DFT results

AsI₃F₆ in P1̄ / r²SCAN+rVV10 / elastic constant (C44): 3.5 GPa / elastic constant (C55): 7.6 GPa / elastic constant (C66): 12.1 GPa / elastic constant (C14): -0.7 GPa / elastic constant (C15): 0.9 GPa / elastic constant (C16): 5.1 GPa
La₆US₁₂ in R3̄ / r²SCAN+rVV10 / electrons per atom (filled shells, La 5d): 1.7 / electrons per atom (filled shells, La 4f): 0.2 / band centre from the valence band top (filled shells, La 4f): -1.00 eV / electrons per atom (filled shells, U 6d): 2.9 / electrons per atom (filled shells, U 5f): 2.8 / band centre from the valence band top (filled shells, U 5f): -1.30 eV
Nd₂O₂(CN₂) in P3̄m1 / r²SCAN / hole mass (in the ab plane): 3.5 m_e / hole mass (along c): 2.4 m_e
Mg₂FePt₅ in Pbam / r²SCAN / nearest neighbours (Fe–Pt): 2.61 Å / nearest neighbours (Mg–Pt): 2.69 Å
NaBiCl4 in C2/c / r²SCAN+rVV10 / nearest neighbours (Bi–Cl): 2.59 Å / nearest neighbours (Na–Cl): 2.78 Å
Ba6As2IBr3 in C2/m / r²SCAN+rVV10 / electrons per atom (filled shells, I 5p): 5.7 / band centre from the Fermi level (filled shells, I 5p): -5.76 eV / electrons per atom (filled shells, Br 4p): 5.8 / band centre from the Fermi level (filled shells, Br 4p): -6.11 eV
As₁₀Te₃ in R3̄m / r²SCAN+rVV10 / mean Bader charge (As): 0.03 e / mean Bader charge (Te): -0.10 e
TiSnNbO₆ in P3̄1c / r²SCAN+U / states at the Fermi level per eV per atom of its element (Ti 3d): 0.56 / states at the Fermi level per eV per atom of its element (Sn 5s): 0.33 / states at the Fermi level per eV per atom of its element (Sn 5p): 0.044 / states at the Fermi level per eV per atom of its element (Nb 4d): 0.48 / states at the Fermi level per eV per atom of its element (O 2p): 0.052
RaZn₂As₂ in I4/mmm / r²SCAN / electron density of states mass: 0.32 m_e / effective density of conduction states at 300 K: 4.6e+18 per cm³ / distance to the next conduction band: 0.92 eV / hole mass: 0.36 m_e / hole density of states mass: 0.47 m_e / effective density of valence states at 300 K: 8.2e+18 per cm³
NaNiIO₆ in P312 / r²SCAN / field gradient Vzz (Na): -0.68 ×10²¹ V/m² / field gradient's asymmetry (Na): 0.00 / quadrupole coupling size (Na): 1.70 MHz / highest NQR line (Na): 0.849 MHz / field gradient Vzz (Ni): 0.87 ×10²¹ V/m² / field gradient's asymmetry (Ni): 0.00
PbCd2F8 in I-42m / r²SCAN / calculated band gap: 2.25 eV
ZnVSiO5 in P-1 / r²SCAN+U / elastic constant (C11): 314 GPa / elastic constant (C12): 101 GPa / elastic constant (C13): 84.6 GPa / elastic constant (C22): 205 GPa / elastic constant (C23): 88.9 GPa / elastic constant (C33): 189 GPa
YSc5Al3 in P63/mcm / r²SCAN / elastic constant (C11): 141 GPa / elastic constant (C12): 54.6 GPa / elastic constant (C13): 26.3 GPa / elastic constant (C33): 128 GPa / elastic constant (C44): 52.1 GPa
Cu₂Au₈Zn in C2/m / r²SCAN / reflectance (450 nm): 47 % / reflectance (550 nm): 64 % / reflectance (633 nm): 78 % / reflectance (650 nm): 81 %
Mn2InO4 in I41/amd / r²SCAN+U / volume: 12.2 Å³ per atom
AgZn₁₄Ga in Amm2 / r²SCAN / plasma frequency: 7.68 eV / rms Fermi velocity: 12.9 ×10⁵ m/s / resistivity times mean free path: 11.3 ×10⁻¹⁶ Ω m² / lowest plasma frequency: 7.08 eV / highest plasma frequency: 8.56 eV / resistivity times mean free path along best axis: 9.97 ×10⁻¹⁶ Ω m²
Ca₂Sc₂Bi₂As in I4/mmm / r²SCAN+rVV10 / resistivity times mean free path along worst axis: 184 ×10⁻¹⁶ Ω m²
BaTeSe in Cc / r²SCAN+rVV10 / distance to the next valence band: 0.22 eV
In₂Rh₂O₇ in Fd3̄m / r²SCAN / site moments (Rh): 0.53 μB
ZrRh2 in Pnma / r²SCAN / colour CIELAB (L*): 78 / colour CIELAB (a*): 2 / colour CIELAB (b*): 1 / colour CIELAB (C*): 3
Y₂PtAl₆Si₄ in R3̄m / r²SCAN / unscreened plasma energy of free electrons: 3.98 eV / least unscreened plasma energy over polarisations: 2.00 eV / lowest plasmon: 16.10 eV / sunlight absorbed by an opaque piece: 48 % / daylight through a 10 nm film: 23 % / width of hyperbolic range: 0.15 eV
Sc₇Ir₂Te₂ in Imm2 / r²SCAN / resistivity times mean free path along worst axis: 226 ×10⁻¹⁶ Ω m²
SrMg₃Pt in P2₁/m / r²SCAN / plasma frequency: 4.15 eV / rms Fermi velocity: 6.11 ×10⁵ m/s / resistivity times mean free path: 18.8 ×10⁻¹⁶ Ω m² / lowest plasma frequency: 3.54 eV / highest plasma frequency: 4.99 eV / resistivity times mean free path along best axis: 14.0 ×10⁻¹⁶ Ω m²
Ag₄Ga in I4/m / r²SCAN / elastic constant (C16): -15.3 GPa
Ta₄CuB in P4/mcc / r²SCAN / permittivity at 633 nm (ε1): -0.03 / permittivity at 633 nm (ε2): 25
Cr₃B₂ in P4/mbm / r²SCAN / field gradient Vzz (B): 0.23 ×10²¹ V/m² / field gradient's asymmetry (B): 0.88 / quadrupole coupling size (B): 0.227 MHz / highest NQR line (B): 0.127 MHz
Sr₄N₂AtBr in R3̄m / r²SCAN+rVV10 / volume: 25.9 Å³ per atom
MnPd2Zn in I4/mmm / r²SCAN / formation energy: -0.57 eV per atom
KCoSnO₄ in P2/m / r²SCAN+U / electron density of states mass: 2.5 m_e / effective density of conduction states at 300 K: 9.7e+19 per cm³ / distance to the next conduction band: 0.62 eV / hole mass: 2.7 m_e / hole density of states mass: 3.9 m_e / effective density of valence states at 300 K: 1.9e+20 per cm³
Ca₄CePu₃N₈ in R3̄m / r²SCAN / mean Bader charge (Ca): 1.46 e / mean Bader charge (Ce): 1.95 e / mean Bader charge (Pu): 2.00 e / mean Bader charge (N): -1.72 e
PdSb in P21/m / r²SCAN / formation energy: -0.33 eV per atom
Sr₂BiGeS₅ in Cmc2₁ / r²SCAN+rVV10 / states at the Fermi level per eV per atom of its element (Sr 4d): 0.006 / states at the Fermi level per eV per atom of its element (Bi 6s): 0.001 / states at the Fermi level per eV per atom of its element (Bi 6p): 0.015 / states at the Fermi level per eV per atom of its element (Ge 4s): 0.096 / states at the Fermi level per eV per atom of its element (Ge 4p): 0.057 / states at the Fermi level per eV per atom of its element (S 3p): 0.027